[MS2] AgTlI2 [I4/mcm], at 4 GPa: calculated energy band gap = 1.2 eV
[r2SCAN+SOC] CoTe [P63/mmc]: mean density of states in a window of roughly ±0.2 eV centred on E_F = 0.747 states/eV per atom